Task: estimate the PBEsol+SOC result for L12 ScPd3 (Pm-3m).
Answer: density of electronic states g(E) within roughly 0.2 eV on either side of the Fermi level 0.657 states/eV per atom